Crystal, Case, Functional, Remark, Result
polar Pca2₁ phase of Hf0.5Zr0.5O2 with 18.8 cat.% Ga and compensating vacancies on 4.69% of O sites, "unstressed, one Hf13Zr13Ga6O61 special quasi-random structure, single-domain, long axis labelled 1, positive 3 along the polarization relative to the fluorite parent phase", DFT-LDA, not checked against measurements, "piezoelectric charge coefficient (d33) -4.5 pm/V; piezoelectric charge coefficient (d31) 1.0 pm/V; piezoelectric charge coefficient (d32) -1.9 pm/V; piezoelectric charge coefficient (d15) 1.5 pm/V; piezoelectric charge coefficient (d24) 7.1 pm/V; effective piezoelectric coefficient d33,f of a clamped film along c -4.86 pm/V"
polar Pca2₁ phase of HfO2 with 6.25 cat.% In and compensating vacancies on 1.56% of O sites, "unstressed, one Hf30In2O63 special quasi-random structure, single-domain, long axis labelled 1, positive 3 along the polarization relative to the fluorite parent phase", r2SCAN+rVV10, not checked against measurements, "piezoelectric charge coefficient (d33) -1.7 pm/V; piezoelectric charge coefficient (d31) -2.4 pm/V; piezoelectric charge coefficient (d32) -1.5 pm/V; piezoelectric charge coefficient (d15) -1.6 pm/V; piezoelectric charge coefficient (d24) 6.6 pm/V; effective piezoelectric coefficient d33,f of a clamped film along c -2.92 pm/V"
polar orthorhombic (Pca21) HfO2 with Lu on 18.8% of the cation sites and compensating vacancies on 4.69% of the O sites, "stress-free, one quasi-random Hf26Lu6O61 cell, single domain, axis 1 the long one and 3 along the polarization as counted from fluorite", DFT (PBEsol), not checked against measurements; the polar phase is strongly distorted; a more distorted form of the stress-free polar phase is lower, "piezoelectric charge coefficient (d33) 0.3 pm/V; piezoelectric charge coefficient (d31) 3.7 pm/V; piezoelectric charge coefficient (d32) -1.5 pm/V; piezoelectric charge coefficient (d15) 7.0 pm/V; piezoelectric charge coefficient (d24) 15.8 pm/V; effective piezoelectric coefficient d33,f of a clamped film along c 0.74 pm/V"
"Mg and Ti co-doped wurtzite GaN (16.7% and 16.7% of cation sites, respectively)", "zero external stress, random alloy modelled by one Ga32Mg8Ti8N48 SQS, no domain walls", DFT (PBEsol), the same calculation in r2SCAN+rVV10 missed its lab check, "piezoelectric charge coefficient (d33) 6.3 pm/V; piezoelectric charge coefficient (d31) -2.7 pm/V; piezoelectric charge coefficient (d15) -3.2 pm/V; effective piezoelectric coefficient d33,f of a clamped film along c 4.17 pm/V"
polar Pca2₁ phase of HfO2 with 12.5 cat.% Cr and compensating vacancies on 3.12% of O sites, "unstressed, one Hf28Cr4O62 special quasi-random structure, single-domain, long axis labelled 1, positive 3 along the polarization relative to the fluorite parent phase", DFT (r2SCAN), not checked against measurements, "piezoelectric charge coefficient (d33) -1.4 pm/V; piezoelectric charge coefficient (d31) -2.6 pm/V; piezoelectric charge coefficient (d32) -1.5 pm/V; piezoelectric charge coefficient (d15) -3.0 pm/V; piezoelectric charge coefficient (d24) 5.9 pm/V; effective piezoelectric coefficient d33,f of a clamped film along c -2.67 pm/V"
Li-doped wurtzite Zn0.67Mg0.33O with 4.17% cation substitution and compensating O vacancies on 2.08% of O sites, "zero external stress, random alloy modelled by one Zn30Mg16Li2O47 SQS, no domain walls", DFT (r2SCAN), the same calculation in r2SCAN+rVV10 missed its lab check, "piezoelectric charge coefficient (d33) 16.1 pm/V; piezoelectric charge coefficient (d31) -7.2 pm/V; piezoelectric charge coefficient (d15) -10.4 pm/V; effective piezoelectric coefficient d33,f of a clamped film along c 8.14 pm/V"
"B and Y co-doped wurtzite AlN (8.33% and 8.33% of cation sites, respectively)", "zero external stress, random alloy modelled by one Al40B4Y4N48 SQS, no domain walls", hybrid DFT (HSE06), the same calculation in r2SCAN+rVV10 missed its lab check, "piezoelectric charge coefficient (d33) 7.7 pm/V; piezoelectric charge coefficient (d31) -3.1 pm/V; piezoelectric charge coefficient (d15) -3.3 pm/V; effective piezoelectric coefficient d33,f of a clamped film along c 5.39 pm/V"
"polar orthorhombic (Pca21) HfO2 with Si on 6.25% of the cation sites, with the dopants filling adjacent cation planes in turn, normal to the polar phase's b axis", "stress-free, Hf30Si2O64 cell, single domain, axis 1 the long one and 3 along the polarization as counted from fluorite", DFT (r2SCAN), "not checked against measurements; the polar phase is strongly distorted; uncertain, as one strain is very soft; linear only in small strains", piezoelectric charge coefficient (d33) -0.9 pm/V; piezoelectric charge coefficient (d31) -10.1 pm/V; piezoelectric charge coefficient (d32) -0.1 pm/V; piezoelectric charge coefficient (d15) -9.3 pm/V; piezoelectric charge coefficient (d24) 14.1 pm/V
"Zn and Sn co-doped wurtzite AlN (8.33% and 8.33% of cation sites, respectively)", "zero external stress, random alloy modelled by one Al40Zn4Sn4N48 SQS, no domain walls", DFT (r2SCAN), the same calculation in r2SCAN+rVV10 missed its lab check, "piezoelectric charge coefficient (d33) 5.7 pm/V; piezoelectric charge coefficient (d31) -2.4 pm/V; piezoelectric charge coefficient (d15) -3.2 pm/V; effective piezoelectric coefficient d33,f of a clamped film along c 4.28 pm/V"
polar Pca2₁ phase of HfO2 with 12.5 cat.% Sm and compensating vacancies on 3.12% of O sites, "unstressed, one Hf28Sm4O62 special quasi-random structure, single-domain, long axis labelled 1, positive 3 along the polarization relative to the fluorite parent phase", DFT (PBEsol), not checked against measurements, "piezoelectric charge coefficient (d33) -1.4 pm/V; piezoelectric charge coefficient (d31) 2.2 pm/V; piezoelectric charge coefficient (d32) -3.1 pm/V; piezoelectric charge coefficient (d15) 4.9 pm/V; piezoelectric charge coefficient (d24) 9.4 pm/V; effective piezoelectric coefficient d33,f of a clamped film along c -1.91 pm/V"
"Hf0.75Zr0.25O2 in the polar orthorhombic phase (space group Pca2_1, No. 29) with uncompensated V_O on 6.25% of O sites", "unstressed, one Hf24Zr8O60 special quasi-random structure, single-domain, long axis labelled 1, positive 3 along the polarization relative to the fluorite parent phase", DFT-LDA, not checked against measurements, "piezoelectric charge coefficient (d33) -5.4 pm/V; piezoelectric charge coefficient (d31) 0.3 pm/V; piezoelectric charge coefficient (d32) -1.8 pm/V; piezoelectric charge coefficient (d15) -0.4 pm/V; piezoelectric charge coefficient (d24) 7.9 pm/V; effective piezoelectric coefficient d33,f of a clamped film along c -5.99 pm/V"
wurtzite AlN with 8.33% B on the cation sublattice, "zero external stress, random alloy modelled by one Al44B4N48 SQS, no domain walls", DFT-LDA, the same calculation in r2SCAN+rVV10 missed its lab check, "piezoelectric charge coefficient (d33) 5.5 pm/V; piezoelectric charge coefficient (d31) -2.3 pm/V; piezoelectric charge coefficient (d15) -2.6 pm/V; effective piezoelectric coefficient d33,f of a clamped film along c 4.10 pm/V"
polar orthorhombic (Pca21) HfO2 with Sc on 12.5% of the cation sites and F on 6.25% of the anion sites, "unstressed, one Hf28Sc4O60F4 special quasi-random structure, single-domain, long axis labelled 1, positive 3 along the polarization relative to the fluorite parent phase", hybrid DFT (HSE06), not checked against measurements, "piezoelectric charge coefficient (d33) -1.3 pm/V; piezoelectric charge coefficient (d31) -4.0 pm/V; piezoelectric charge coefficient (d32) -1.7 pm/V; piezoelectric charge coefficient (d15) -4.2 pm/V; piezoelectric charge coefficient (d24) 4.5 pm/V; effective piezoelectric coefficient d33,f of a clamped film along c -2.78 pm/V"
wurtzite AlN with 41.7% Lu on the cation sublattice, "zero external stress, random alloy modelled by one Al28Lu20N48 SQS, no domain walls", r2SCAN+rVV10, this method missed its lab check, "piezoelectric charge coefficient (d33) 24.6 pm/V; piezoelectric charge coefficient (d31) -9.9 pm/V; piezoelectric charge coefficient (d15) -3.4 pm/V; effective piezoelectric coefficient d33,f of a clamped film along c 11.64 pm/V"
polar orthorhombic (Pca21) HfO2 with Y on 12.5% of the cation sites and F on 6.25% of the anion sites, "unstressed, one Hf28Y4O60F4 special quasi-random structure, single-domain, long axis labelled 1, positive 3 along the polarization relative to the fluorite parent phase", DFT (r2SCAN), not checked against measurements, "piezoelectric charge coefficient (d33) -1.4 pm/V; piezoelectric charge coefficient (d31) -2.4 pm/V; piezoelectric charge coefficient (d32) -1.6 pm/V; piezoelectric charge coefficient (d15) -2.2 pm/V; piezoelectric charge coefficient (d24) 6.9 pm/V; effective piezoelectric coefficient d33,f of a clamped film along c -2.66 pm/V"
wurtzite Zn0.67Mg0.33O with S on 4.17% of the anion sites, "stress-free, one quasi-random Zn32Mg16O46S2 cell, single domain", DFT (r2SCAN), the same calculation in r2SCAN+rVV10 missed its lab check, "piezoelectric charge coefficient (d33) 14.1 pm/V; piezoelectric charge coefficient (d31) -6.5 pm/V; piezoelectric charge coefficient (d15) -10.3 pm/V; effective piezoelectric coefficient d33,f of a clamped film along c 7.27 pm/V"
Hf0.5Zr0.5O2 (Pca2₁) doped with Ge at 6.25% of the cation sublattice, "unstressed, one Hf15Zr15Ge2O64 special quasi-random structure, single-domain, long axis labelled 1, positive 3 along the polarization relative to the fluorite parent phase", r2SCAN+rVV10, "not checked against measurements; uncertain, as one strain is very soft", piezoelectric charge coefficient (d33) -2.3 pm/V; piezoelectric charge coefficient (d31) -6.4 pm/V; piezoelectric charge coefficient (d32) -2.0 pm/V; piezoelectric charge coefficient (d15) -6.5 pm/V; piezoelectric charge coefficient (d24) 10.1 pm/V
"Y,Gd-codoped polar orthorhombic (Pca2_1) Hf0.5Zr0.5O2 with Y on 3.12% and Gd on 3.12% of the cation sites and compensating vacancies on 1.56% of the O sites", "unstressed, one Hf15Zr15YGdO63 special quasi-random structure, single-domain, long axis labelled 1, positive 3 along the polarization relative to the fluorite parent phase", DFT (r2SCAN), not checked against measurements, "piezoelectric charge coefficient (d33) -1.8 pm/V; piezoelectric charge coefficient (d31) -2.9 pm/V; piezoelectric charge coefficient (d32) -2.6 pm/V; piezoelectric charge coefficient (d15) -3.3 pm/V; piezoelectric charge coefficient (d24) 7.4 pm/V; effective piezoelectric coefficient d33,f of a clamped film along c -3.52 pm/V"
"La,Gd-codoped polar orthorhombic (Pca2_1) HfO2 with La on 6.25% and Gd on 6.25% of the cation sites and compensating vacancies on 3.12% of the O sites", "unstressed, one Hf28La2Gd2O62 special quasi-random structure, single-domain, long axis labelled 1, positive 3 along the polarization relative to the fluorite parent phase", DFT (r2SCAN), not checked against measurements, "piezoelectric charge coefficient (d33) -1.1 pm/V; piezoelectric charge coefficient (d31) 0.0 pm/V; piezoelectric charge coefficient (d32) -2.1 pm/V; piezoelectric charge coefficient (d15) 0.4 pm/V; piezoelectric charge coefficient (d24) 11.8 pm/V; effective piezoelectric coefficient d33,f of a clamped film along c -1.82 pm/V"
wurtzite AlN with 41.7% Y on the cation sublattice, "zero external stress, random alloy modelled by one Al28Y20N48 SQS, no domain walls", hybrid DFT (HSE06), the same calculation in r2SCAN+rVV10 missed its lab check, "piezoelectric charge coefficient (d33) 27.0 pm/V; piezoelectric charge coefficient (d31) -11.6 pm/V; piezoelectric charge coefficient (d15) -5.1 pm/V; effective piezoelectric coefficient d33,f of a clamped film along c 12.26 pm/V"
polar orthorhombic (Pca21) Hf0.5Zr0.5O2 with Ta on 6.25% of the cation sites and N on 3.12% of the anion sites, "unstressed, one Hf15Zr15Ta2O62N2 special quasi-random structure, single-domain, long axis labelled 1, positive 3 along the polarization relative to the fluorite parent phase", DFT-LDA, not checked against measurements, "piezoelectric charge coefficient (d33) -2.4 pm/V; piezoelectric charge coefficient (d31) -1.5 pm/V; piezoelectric charge coefficient (d32) -2.2 pm/V; piezoelectric charge coefficient (d15) -2.3 pm/V; piezoelectric charge coefficient (d24) 8.3 pm/V; effective piezoelectric coefficient d33,f of a clamped film along c -3.71 pm/V"
wurtzite GaN with Mg on 12.5% of the cation sites and Ti on 12.5% of the cation sites, "stress-free, one quasi-random Ga36Mg6Ti6N48 cell, single domain", DFT (PBEsol), the same calculation in r2SCAN+rVV10 missed its lab check, "piezoelectric charge coefficient (d33) 5.4 pm/V; piezoelectric charge coefficient (d31) -2.4 pm/V; piezoelectric charge coefficient (d15) -3.0 pm/V; effective piezoelectric coefficient d33,f of a clamped film along c 3.75 pm/V"
"Gd,Si-codoped polar orthorhombic (Pca2_1) ZrO2 with Gd on 12.5% and Si on 6.25% of the cation sites and compensating vacancies on 3.12% of the O sites", "unstressed, one Zr26Gd4Si2O62 special quasi-random structure, single-domain, long axis labelled 1, positive 3 along the polarization relative to the fluorite parent phase", hybrid DFT (HSE06), not checked against measurements; the polar phase is strongly distorted; functionals disagree widely, "piezoelectric charge coefficient (d33) -2.7 pm/V; effective piezoelectric coefficient d33,f of a clamped film along c -3.85 pm/V"
wurtzite AlN with 4.17% Sc on the cation sublattice, "zero external stress, random alloy modelled by one Al46Sc2N48 SQS, no domain walls", DFT-LDA, -, "piezoelectric charge coefficient (d33) 7.1 pm/V; piezoelectric charge coefficient (d31) -2.9 pm/V; piezoelectric charge coefficient (d15) -3.2 pm/V; effective piezoelectric coefficient d33,f of a clamped film along c 5.09 pm/V"
polar Pca2₁ phase of HfO2 with 6.25 cat.% Dy and compensating vacancies on 1.56% of O sites, "unstressed, one Hf30Dy2O63 special quasi-random structure, single-domain, long axis labelled 1, positive 3 along the polarization relative to the fluorite parent phase", r2SCAN+rVV10, not checked against measurements, "piezoelectric charge coefficient (d33) -2.2 pm/V; piezoelectric charge coefficient (d31) -2.0 pm/V; piezoelectric charge coefficient (d32) -2.1 pm/V; piezoelectric charge coefficient (d15) -2.2 pm/V; piezoelectric charge coefficient (d24) 6.6 pm/V; effective piezoelectric coefficient d33,f of a clamped film along c -3.54 pm/V"
wurtzite GaN with Yb on 4.17% of the cation sites, "stress-free, one quasi-random Ga46Yb2N48 cell, single domain", r2SCAN+rVV10, this method missed its lab check, "piezoelectric charge coefficient (d33) 3.3 pm/V; piezoelectric charge coefficient (d31) -1.7 pm/V; piezoelectric charge coefficient (d15) -3.5 pm/V; effective piezoelectric coefficient d33,f of a clamped film along c 2.39 pm/V"
"Sc-doped wurtzite AlN with Sc on 16.7% of cation sites, confined to alternate (0001) planes", "Al40Sc8N48 supercell, cell relaxed to zero stress, no domain walls", r2SCAN+rVV10, -, "piezoelectric charge coefficient (d33) 9.0 pm/V; piezoelectric charge coefficient (d31) -3.5 pm/V; piezoelectric charge coefficient (d15) -2.8 pm/V; effective piezoelectric coefficient d33,f of a clamped film along c 6.07 pm/V"
"Mg and Ta co-doped wurtzite AlN (33.3% and 16.7% of cation sites, respectively)", "zero external stress, random alloy modelled by one Al24Mg16Ta8N48 SQS, no domain walls", DFT (PBEsol), "the same calculation in r2SCAN+rVV10 missed its lab check; uncertain, as one strain is very soft; functionals disagree widely", piezoelectric charge coefficient (d33) 77.2 pm/V
"Mg-doped wurtzite ZnO (25% of cations replaced), dopants in full columns along [0001]", "Zn36Mg12O48 supercell, cell relaxed to zero stress, no domain walls", hybrid DFT (HSE06), the same calculation in r2SCAN+rVV10 missed its lab check, "piezoelectric charge coefficient (d33) 11.4 pm/V; piezoelectric charge coefficient (d31) -5.3 pm/V; piezoelectric charge coefficient (d15) -9.5 pm/V; effective piezoelectric coefficient d33,f of a clamped film along c 6.15 pm/V"
"Sr and Sn co-doped wurtzite GaN (4.17% and 4.17% of cation sites, respectively)", "zero external stress, random alloy modelled by one Ga44Sr2Sn2N48 SQS, no domain walls", DFT (r2SCAN), the same calculation in r2SCAN+rVV10 missed its lab check, "piezoelectric charge coefficient (d33) 3.1 pm/V; piezoelectric charge coefficient (d31) -1.6 pm/V; piezoelectric charge coefficient (d15) -3.5 pm/V; effective piezoelectric coefficient d33,f of a clamped film along c 2.22 pm/V"
"Be and Hf co-doped wurtzite GaN (25% and 25% of cation sites, respectively)", "zero external stress, random alloy modelled by one Ga24Be12Hf12N48 SQS, no domain walls", r2SCAN+rVV10, this method missed its lab check, "piezoelectric charge coefficient (d33) 10.5 pm/V; piezoelectric charge coefficient (d31) -3.9 pm/V; piezoelectric charge coefficient (d15) -1.0 pm/V; effective piezoelectric coefficient d33,f of a clamped film along c 6.89 pm/V"
wurtzite AlN with Ca on 4.17% of the cation sites and Ge on 4.17% of the cation sites, "stress-free, one quasi-random Al44Ca2Ge2N48 cell, single domain", r2SCAN+rVV10, this method missed its lab check, "piezoelectric charge coefficient (d33) 5.5 pm/V; piezoelectric charge coefficient (d31) -2.3 pm/V; piezoelectric charge coefficient (d15) -3.0 pm/V; effective piezoelectric coefficient d33,f of a clamped film along c 4.11 pm/V"